zinc-blende Ge0.5Si0.5, cerium at the silicon position (Ce_Si)
functional: r²SCAN with HSE06 band edges
trap level E_t − E_v (+1/0): 0.61 eV
trap depth E_c − E_t (+1/0): 0.49 eV
trap level E_t − E_v (0/−1): 0.65 eV
trap depth E_c − E_t (0/−1): 0.45 eV

strontium titanium oxide SrTiO3 (Imma), titanium self-interstitial (Ti_i)
functional: hybrid DFT (HSE06)
remark: By its imaginary polar vibration the perfect crystal would distort at 0 K, and these numbers are for the undistorted form
trap level E_t − E_v (+4/+3): 2.58 eV
trap depth E_c − E_t (+4/+3): 0.81 eV

monoclinic HfO2 (P21/c), N on O's site next to a vacancy of O
functional: PBE0
remark: the host may rearrange around N_O–v_O(+5)
trap level E_t − E_v (+5/+4): 1.38 eV

ordered Hf0.75Ti0.25O2 (I-42m), hafnium self-interstitial (Hf_i)
functional: hybrid DFT (HSE06)
trap level E_t − E_v (+4/+3): 3.64 eV
trap depth E_c − E_t (+4/+3): 1.52 eV

GaPoBr (P2_1/c), zinc at the gallium position (Zn_Ga)
functional: r²SCAN+rVV10 with HSE06 band edges
remark: further charges may be stable
trap level E_t − E_v (0/−1): 0.71 eV
trap depth E_c − E_t (0/−1): 1.49 eV

SnHPO4 (P2_1/c), fluorine at the oxygen position (F_O), 4e (0.49, 0.08, 0.77)
functional: hybrid DFT (HSE06)
trap level E_t − E_v (+1/−1): 2.37 eV
trap depth E_c − E_t (+1/−1): 2.08 eV

Zn4(P2S6)3 (C2/m), arsenic at the sulfur position (As_S), 4i position, fractional coordinates 0.4, 0, 0.12
functional: r²SCAN+rVV10 with HSE06 band edges
trap level E_t − E_v (+1/0): 0.49 eV
trap depth E_c − E_t (+1/0): 2.27 eV
trap level E_t − E_v (0/−1): 1.80 eV
trap depth E_c − E_t (0/−1): 0.97 eV

hafnium sulfide HfS2 (R-3m), sulfur vacancy (V_S)
functional: DD-RSH-CAM
remark: further charges may be stable
trap level E_t − E_v (+2/+1): 1.95 eV
trap depth E_c − E_t (+2/+1): 0.08 eV
trap level E_t − E_v (+1/0): 2.01 eV
trap depth E_c − E_t (+1/0): 0.02 eV

Rb2CuTaSe4 (Fddd), interstitial Se
functional: hybrid DFT (HSE06)
trap level E_t − E_v (+1/0): 0.21 eV
trap depth E_c − E_t (+1/0): 2.69 eV
trap level E_t − E_v (0/−1): 2.44 eV
trap depth E_c − E_t (0/−1): 0.47 eV

CuAl3As2Se2 (P-4m2), nitrogen at the selenium position (N_Se)
functional: r²SCAN with HSE06 band edges
remark: further charges may be stable
trap level E_t − E_v (0/−1): 0.58 eV
trap depth E_c − E_t (0/−1): 1.45 eV

rutile SnO2 (P4_2/mnm), nitrogen at the oxygen position (N_O)
functional: r²SCAN with HSE06 band edges
remark: further charges may be stable
trap level E_t − E_v (0/−1): 2.57 eV
trap depth E_c − E_t (0/−1): 0.27 eV

γ-Si3N4 (Fd-3m), interstitial Si
functional: hybrid DFT (HSE06)
trap level E_t − E_v (+4/+2): 2.29 eV
trap depth E_c − E_t (+4/+2): 2.46 eV
trap level E_t − E_v (+2/0): 3.71 eV
trap depth E_c − E_t (+2/0): 1.04 eV
trap level E_t − E_v (0/−2): 4.43 eV
trap depth E_c − E_t (0/−2): 0.32 eV

Ca4Al2Si2O11 (C2), oxygen vacancy (V_O), crystallographic site 4c, frac. coords. [0.22, 0.23, 0.99]
functional: hybrid DFT (HSE06)
remark: further charges may be stable
trap level E_t − E_v (+2/+1): 3.70 eV
trap depth E_c − E_t (+2/+1): 2.87 eV
trap level E_t − E_v (+1/0): 4.16 eV
trap depth E_c − E_t (+1/0): 2.41 eV

molybdenum iron phosphide MoFe2P12 (Pbcn), sulfur at the phosphorus position (S_P), 8d: 0.2, 0.03, 0.5
functional: DD-RSH-CAM
remark: further charges may be stable
trap level E_t − E_v (+1/0): 0.52 eV
trap depth E_c − E_t (+1/0): 0.01 eV

zinc aluminum oxide ZnAl10O16 (R3m), nitrogen at the oxygen position (N_O), crystallographic site 9b, atomic coordinates (0.15, 0.85, 0.27)
functional: r²SCAN with HSE06 band edges
remark: further charges may be stable
trap level E_t − E_v (0/−1): 2.04 eV
trap depth E_c − E_t (0/−1): 4.37 eV

ordered Hf0.5Zr0.5O2 (Pc), strontium-fluorine pair (Sr_Hf–F_O), compositionally ordered alloy
functional: PBE0
trap level E_t − E_v (−1/−3): 5.87 eV